Calculations on BiFeO₃ (110) (P2₁3, no. 198) with r2SCAN+U yield an IP of 5.6 eV.
Calculations on Na₂FeAlMo₂O₁₀ (P1̄, no. 2) with r2SCAN+U yield a maximum atomic magnetic moment μ_max of 3.97 μ_B, a saturation magnetization of 0.00 T and an energy by which FM order is favored over the best competing order of -4 meV per magnetic atom.
Calculations on Cr₂Te₂S (100) (Pbcn, no. 60) with r2SCAN+rVV10 yield a WF of 4.9 eV.
Calculations on PtV₂O₆ (P4₂/mnm, no. 136) with r2SCAN meta-GGA yield a mean atomic volume of 10 Å³/atom.